rev-vdW-DF2 gives the reaction NiCp(NO)* → Ni(Cp)* + NO* on Ni/Si-terminated NiSi(111) precovered with 7.8 Ni per nm² (supercell area of 1.16 nm²) a r(Ni···N) of the scissile bond in the transition structure of 3.16 Å, an imaginary frequency of the transition state (magnitude, rigid slab) of 44 cm^-1, a net QTAIM charge on the adsorbate in the transition state of -0.80 e and a ZPE correction to the forward barrier of -0.04 eV.